MoSi2 (I4/mmm), V on Si's site / r²SCAN / Bader charge of V: 0.94 e / magnetic moment of V: 0 μB / relaxation volume: 3.0 Å³ / shortest V-Si distance: 2.58 Å / shortest V-Mo distance: 2.60 Å
bare zinc-blende ZnS(110), Mo atom (bonded to 2 O and 2 Cl, and to S of the surface) of intact adsorbed MoO2Cl2, surface concentration Γ = 0.82 nm⁻² / r²SCAN ΔSCF on r²SCAN+rVV10 geometries (remark: its lab check passed, but had no case like this; its calibration, in a metal, may not carry over; less sure, as electrons probably drifted into a level that the hole pulls down; functionals disagree widely; less sure for a transition metal in a compound) / core-level Mo 3d5/2 binding energy (from the vacuum level of the adsorbate-free surface, calibrated to one measured line): 237.39 eV
amorphous In-Ga-Zn oxide (In:Ga:Zn = 1:4:1), H atom (neighbours Ga at 1.62 Å (which has 3 O), Ga at 1.79 Å (4 O); nearest O at 2.49 and 2.69 Å) at an O vacancy holding two H (charge 0; as two H on metals; the missing O was bonded to 3 Ga and 1 Zn; nearest metals Ga at 1.7 Å, Ga at 2.0 Å, Ga at 2.4 Å, Zn at 2.7 Å and Ga at 3.5 Å) / LAK on r²SCAN geometries (remark: such values missed their lab check, which had only other elements; a learned potential made the glass) / quadrupole coupling C_Q of ²H: 0.090 MHz / field-gradient asymmetry η: 0.21
Ru substituting for Ti at the coincidence interface of C54 TiSi2(001) with Si-terminated 3C-SiC(111), one solute atom per 0.59 nm², matched at 3:7 surface cells, rotated by 10.7°, SiC strained by 1.6% and 1%, with a the shortest axis and c the longest / GGA-PBEsol (remark: not checked against measurements; an idealized interface, with no sites tried inside the SiC) / segregation energy from a substitutional site in bulk TiSi2 (negative if bound) (most stable site): -0.75 eV
amorphous Ga-Zn oxide (Ga:Zn = 2:1), O atom (bonded to 1 Ga and 2 Zn; 3.98 Å from the defect) at an O vacancy holding two H (charge +2; as one H on metal and a hydroxyl; the missing O was bonded to 2 Ga and 2 Zn; nearest metals Ga at 1.9 Å, Zn at 1.9 Å, Ga at 2.4 Å, Zn at 2.5 Å and Zn at 3.3 Å) / r²SCAN (remark: such values missed their lab check; a learned potential made the glass) / quadrupole coupling C_Q of ¹⁷O: -3.32 MHz / field-gradient asymmetry η: 0.59
aqueous-phase scission of the titanium–oxygen bond in Ti(OH)3-OTi(OH)3 (a molecular model for TiO2) by HF, 3 additional explicit H₂O, etchant at 1 mol L⁻¹, path starting with binding of the new group at the metal center / ωB97M-V/SMD//B3LYP-D4 (remark: this method missed its lab check; includes the metal's uptake of water; the metal may hold too few waters; forms with a further bridge, which can be much lower, were left out) / electronic energy of the reactant complex relative to the separated reactants: -87.3 kJ/mol / electronic energy of the first transition state relative to the separated reactants (Ti-F forms and H transfer): -61.6 kJ/mol / electronic energy of the intermediate relative to the separated reactants (with the bond whole and a new group other than water on the metal): -122.3 kJ/mol / electronic energy of the second transition state relative to the separated reactants (Ti-O breaks): -82.7 kJ/mol / electronic energy of the product complex relative to the separated reactants: -82.5 kJ/mol
HfO2 (Pca21), C on O's site next to Ta on Hf's site, charge 0, spin 1/2, on the O site with 3 Hf at a mean 2.10 Å, about C1 symmetry, nucleus: Hf with 6 O at 2.04 to 2.27 Å and 1 C at 2.24 Å, 2.24 Å from the atom with the most spin / HSE (remark: this charge is never the stable one; the electron may be partly the host's own) / net spin on the atom (in its Voronoi cell): 0.005 electrons / net d spin on the atom (in its PAW sphere): 0.002 electrons
grain boundary diffusion of Si along the Σ7 (321)[-111] symmetric tilt boundary in fcc Rh / RPBE (remark: the same calculation in r2SCAN missed its lab check; may depend on the cell's width) / migration barrier of the Si interstitial or interstitialcy (along [-111]): 1.89 eV
a-In–Ga–Zn–O with cation ratio In:Ga:Zn = 2:1:3, O atom (bonded to 1 In and 2 Zn; 3.26 Å from the defect) at an O vacancy holding one H (charge +1; as H on metal; the missing O was bonded to 1 Ga and 2 Zn; nearest metals Ga at 1.8 Å, Zn at 1.9 Å, Zn at 2.1 Å, Zn at 2.9 Å and Ga at 3.3 Å) / LAK on r²SCAN geometries (remark: such values missed their lab check; a learned potential made the glass) / quadrupole coupling C_Q of ¹⁷O: 5.32 MHz
cubic Y2O3, Y-site Hf (Hf_Y), Y site in a shell of 6 O, mean radius 2.28 Å, charge states 0 and -1 with net moments of 1 μB and 0 μB respectively, the -1 state being metastable / DD-r²SCAN (remark: the host itself traps this carrier about as well) / transition level above valence band (0/-1): 6.45 eV / transition level below conduction band (0/-1): 0.36 eV
Cu(P(CH3)3) adsorbed on Al/Cu-terminated η2-CuAl(001) (axes b < c < a) / optB88-vdW//rev-vdW-DF2 (remark: the same calculation in rev-vdW-DF2 missed its lab check) / formation energy (against Cu(s), CH4(g), PH3(g) and H2(g)): 0.13 eV
aqueous cleavage of the Si-O bond of the silicon oxynitride cluster model Si(NH2)(OH)2-OSiH3 by HF with H3PO4, explicit solvation by 3 extra waters, 1 molar etchant in preassociated form, associative channel / r²SCAN-D4/SMD//B3LYP-D4 (remark: this method missed its lab check; the change with temperature is unreliable; probably overstates the barrier, as another protonated group would leave first) / log10 of the Eyring rate per bond in s⁻¹ (80 °C, 1 mol/L of preassociated etchant): 4.8 / log10 of the Eyring rate per bond in s⁻¹ (160 °C, 1 mol/L of preassociated etchant): 6.3
V_O–2F complex near the interface of a-HfO2 on a-SiO2, 2.7 Å into the a-HfO2 from interface 1 / HSE (remark: one site in one model; not checked against measurements) / binding energy (positive if bound) relative to 2 free F atoms (charge +1 before and after): 7.44 eV
(101) surface of α-cristobalite SiO2 with 4.9 Q³ silanols per nm², reaction Si-O-H* + GaMe3 → Si-O-GaMe2* + CH4 (next cycle's ligand exchange; following O-H* + SiCl4 → O-SiCl3* + HCl and then O-SiCl3* + H2O → O-SiCl2(OH)* + HCl and then O-SiCl2(OH)* + H2O → O-SiCl(OH)2* + HCl and then O-SiCl(OH)2* + H2O → O-Si(OH)3* + HCl; the grafted Si is bonded to one O of the surface), computational cell spanning 1.63 nm^2 / transition-state theory on rev-vdW-DF2//r²SCAN+rVV10 (remark: r2SCAN+rVV10 missed its lab check on barriers) / log10 of the rate of crossing the barrier in s⁻¹ (from the gas at 1 Torr, per free site, 100 °C): 0.9 / log10 of the rate of crossing the barrier in s⁻¹ (from the gas at 1 Torr, per free site, 200 °C): 0.8 / log10 of the rate of crossing the barrier in s⁻¹ (from the gas at 1 Torr, per free site, 300 °C): 0.8 / log10 of the rate of crossing the barrier in s⁻¹ (from the gas at 1 Torr, per free site, 400 °C): 0.8 / log10 of the rate constant of crossing the barrier in s⁻¹ (from the adsorbed state, 100 °C): 4.9 / log10 of the rate constant of crossing the barrier in s⁻¹ (from the adsorbed state, 200 °C): 6.6
all-amorphous HfO2-on-InGaZnO4 stack, O atom (bonded to 1 H at 0.97 Å, 1 Ga at 1.94 Å, 1 Zn at 2.06 Å and 1 In at 2.29 Å; bonded to the added H; 5.5 Å into the amorphous InGaZnO4 from the interface) at an O vacancy with added 2 H (charge +2; 5.1 Å into the amorphous InGaZnO4 from the interface) in a stack / r²SCAN ΔSCF on HSE06 geometries (remark: atoms' shifts narrowly missed their lab check; one small model of the interface; includes a wider rearrangement of the stack; the passivant doesn't stay bonded at the defect) / core-level O 1s binding-energy shift (relative to the mean line inside the amorphous InGaZnO4 without the defect): 2.46 eV
4H-SiC (P6_3mc), Si-site Sc (Sc_Si), 4H polytype, charge 0, spin 1/2, on the quasi-cubic site of Si, about Cs symmetry, nucleus: Si with 4 C at 1.86 to 1.89 Å, 4.5 Å from the atom with the most spin, mean of 2 alike / PBEsol on HSE06 geometries (remark: rough, as it's sensitive to the k-mesh; the isotropic part lacks core polarization) / isotropic ²⁹Si hyperfine coupling a: 1.81 MHz / axial ²⁹Si hyperfine coupling b (A∥ = a + 2b): -2.16 MHz
hydroxylated hexagonal La2O3(0001) surface at a coverage of 10.0 OH nm⁻², surface O atom (bonded to H and 2 La, and to Ta of the adsorbate; donating an H bond to O; 0.1 Å above the adsorbate-free surface's top heavy atom) beside the adsorbed product of the step O-H* + Ta(NMe2)5 → O-Ta(NMe2)4* + HNMe2, surface concentration Γ = 0.83 nm⁻² / r²SCAN ΔSCF on r²SCAN+rVV10 geometries (remark: its lab check passed, but had no case like this; one of several forms of this termination; the surface is metastable, as it has a lower form; the substrate's O line converged slowly; the product may have lower forms) / initial-state part of the O 1s shift (relative to the substrate's own line): 1.47 eV
reaction of Al(CH3O)2(CH3) with CH3OH to form Al(CH3O)3 and CH4 in the gas phase / ωB97M-V//ωB97X-D3(BJ) / reaction enthalpy at 298 K: -125.4 kJ/mol / Gibbs energy of reaction at 100 °C and 1 bar: -111.3 kJ/mol / Gibbs energy of reaction at 200 °C and 1 bar: -106.9 kJ/mol / Gibbs energy of reaction at 300 °C and 1 bar: -102.4 kJ/mol / Gibbs energy of reaction at 400 °C and 1 bar: -97.6 kJ/mol
reaction HfH(cyclo[CCHCHCHCH])Cl* → Hf(cyclo[CCHCHCHCH])Cl* + H* on Hf/N-terminated HfN(100) / harmonic transition-state theory on r²SCAN+rVV10//rev-vdW-DF2 (remark: the same calculation in rev-vdW-DF2 missed its lab check on barriers) / log10 of the forward rate constant in s⁻¹ (200 °C): 2.0 / log10 of the forward rate constant in s⁻¹ (300 °C): 4.0 / log10 of the forward rate constant in s⁻¹ (400 °C): 5.4 / log10 of the backward rate constant in s⁻¹ (300 °C, per site at unit coverages): 8.9
a-In–Ga–Zn–O with cation ratio In:Ga:Zn = 5:1:3, O atom (bonded to 2 In and 2 Zn at 1.99 to 2.27 Å) (the higher in coupling of 2 such), quenched, defect-free, sample ID 5 / r²SCAN (remark: such values missed their lab check; a learned potential made the glass) / quadrupole coupling C_Q of ¹⁷O: 1.81 MHz / field-gradient asymmetry η: 0.80
a-In-Ga-O (cation ratio In:Ga = 1:2), O atom (bonded to 3 In; 3.33 Å from the defect) at an O vacancy holding two H (charge 0; as two H on metals; the missing O was bonded to 1 In and 2 Ga; nearest metals Ga at 2.0 Å, Ga at 2.2 Å, In at 2.3 Å, Ga at 2.8 Å and Ga at 3.5 Å) / r²SCAN (remark: not checked against measurements; a learned potential made the glass; with the core hole its sign may differ) / initial-state O 1s binding-energy shift (relative to its element's mean in the defect-free film): -0.40 eV / initial-state O 1s binding-energy shift (relative to the same atom without the defect): 0.01 eV
HCOOH adsorbed on Ir(211) precovered with 12.8 F per nm², 1.09 nm² cell / RPBE//rev-vdW-DF2 (remark: the same calculation in rev-vdW-DF2 missed its lab check on clean surfaces) / adsorption energy (negative if bound): -0.23 eV / change in adsorption energy from the clean surface (positive if weaker): 0.25 eV
AuSn (P6_3/mmc), NiAs-type crystal, [-12-10] shear loading on (10-10), cell otherwise free to relax / r²SCAN / volume change (at 1.4% shear strain): 0.0 % / volume change (at 3.5% shear strain): 0.0 % / volume change (at 7% shear strain): -0.1 % / volume change (at 10.5% shear strain): -0.2 % / volume change (at 14% shear strain): -0.3 % / volume change (at 17.5% shear strain): -0.3 %
In2O3 with an amorphous structure, In atom (bonded to 5 O; to 6 O without the defect; 2.45 Å from the defect) at an O vacancy holding two H (charge +2; as one H on metal and a hydroxyl; the missing O was bonded to 3 In; nearest metals In at 2.2 Å, In at 2.3 Å, In at 2.4 Å, In at 3.2 Å and In at 3.2 Å) / r²SCAN (remark: such values missed their lab check, which had only other elements; a learned potential made the glass) / quadrupole coupling C_Q of ¹¹⁵In: 237 MHz / field-gradient asymmetry η: 0.46
addition MoO2Cl2(g) + N2H4(g) → MoO(NH2NH)(OH)Cl2(g) / ωB97X-D3(BJ) / H-N distance (broken bond, in the product): 3.75 Å
ZnInGaO4 (R3m), Ga-site Sr (Sr_Ga), modeled as ordered, q = -1 defects at 1E20/cm³, no phonon scattering by electrons or holes / r²SCAN + T-matrix and Boltzmann transport (remark: this method missed its lab check on dopants that give free carriers; the defect's scattering is probably a little low; the real, disordered material conducts heat much less well) / lattice thermal conductivity at 300 K (perpendicular to c): 20.2 W/(m K) / lattice thermal conductivity at 300 K (along c): 14.1 W/(m K)
Mo (Im-3m), randomly distributed Hf_Mo substitutional defects, concentration of 3.0 per 100 host sites, no thermal vibrations, isotropic average / PBEsol + Kubo-Greenwood / residual resistivity: 4.0 μΩ cm / residual resistivity per defect concentration: 1.3 μΩ cm per % of sites
rock-salt MgO, Ga–vacancy complex (Ga_Mg–Vac_Mg), charge +2, spin 3/2, about C2v symmetry, nucleus: Mg with 6 O at 2.00 to 2.23 Å, 2.23 Å from the atom with the most spin, mean of 2 alike / r²SCAN on HSE06 geometries (remark: the isotropic part lacks core polarization) / isotropic ²⁵Mg hyperfine coupling a: 1.53 MHz / axial ²⁵Mg hyperfine coupling b (A∥ = a + 2b): -0.22 MHz
gas-phase reaction [Ca(OMe)2]2 → 2 Ca(OMe)2 / a collision-limit estimate on ωB97M-V//PBE0-D3(BJ) (remark: not checked against measurements) / log10 of an upper bound on the high-pressure rate constant in s⁻¹ (200 °C): -7.1 / log10 of an upper bound on the high-pressure rate constant in s⁻¹ (300 °C): -2.6 / log10 of an upper bound on the high-pressure rate constant in s⁻¹ (400 °C): 0.6
MFM capacitor at V = 0 (film: Pca21 Hf0.5Zr0.5O2 (111), both electrodes: Ru (0001)), 6 cation planes thick, ordered alloy, hcp Ru strained to fit the film, abrupt single-domain model, polarization counted from cubic fluorite, with Ge in place of all the outermost cations at its top interface, polarized toward the top interface / PBEsol on r²SCAN+rVV10 geometries (remark: not checked against measurements; the film became distorted at an interface) / shift of the top interface's electron barrier from the stoichiometric interface's: 0.25 eV
a free-standing (110) film of 4 cation layers cut from rutile (P42/mnm) TiO2, 2×1 cell, with 1 × (3 O replaced by 2 N) on each face per 38 Å² cell / r²SCAN+rVV10 (remark: not checked against measurements) / surface energy (mean of both faces, relative to the crystal and free NH3 and H2O at 0 K): 2.91 J/m2 / energy change from the bare film (per 3 O replaced by 2 N, taking up NH3 and giving off H2O, negative if favorable): 4.958 eV / magnitude of the difference between its faces' vacuum levels: 0.00 eV / change in ionisation energy from the bare film (from the bulk band edge, mean of both faces): -0.91 eV
a-In–Ga–Zn–O with cation ratio In:Ga:Zn = 1:3:6, O atom (bonded to 1 In, 1 Ga and 2 Zn at 1.89 to 2.36 Å), quenched, defect-free, sample ID 6 / HSE06 on r²SCAN geometries (remark: such values missed their lab check; a learned potential made the glass) / quadrupole coupling C_Q of ¹⁷O: 3.56 MHz